[SevenNet-l3i5 (machine-learned potential)] LuGa2AlO6 (No. 146), R3 order with 100% unlike pairs: energy per atom referenced to the R3-ordered phase with 46% unlike pairs = -9.430 meV atom⁻¹
[DFT-r2SCAN] Li2NbSbO6 (No. 146), R3 order with 54% unlike pairs (remark: doubtful: it includes the strain energy of another functional's geometry): energy per atom referenced to the R3-ordered phase with 46% unlike pairs = 13.44 meV atom⁻¹
[MACE-MPA-0 (machine-learned potential)] CdZnSn2O6 (No. 146), R3 order with 50% unlike pairs: energy per atom referenced to the R3-ordered phase with 46% unlike pairs = 54.73 meV atom⁻¹
[PET-OMat-S (machine-learned potential)] Mg2AlNbO6 (No. 146), R3 order with 23% unlike pairs: energy per atom referenced to the R3-ordered phase with 46% unlike pairs = 20.20 meV atom⁻¹